DFT results

When a single oxygen vacancy with an added NH unit near the amorphous Al₂O₃/amorphous InGaZn₄O₇ heterointerface (distance from interface 1 into the amorphous Al₂O₃: 0.2 Å) is calculated with DFT-r2SCAN (remark: one site in one model; shallow levels aren't counted; the passivant doesn't stay bonded at the defect), the stable charge with the Fermi level at the VBM of amorphous InGaZn4O7 is 1 e and the stable charge with the Fermi level at the CBM of amorphous InGaZn4O7 is 0.00 e.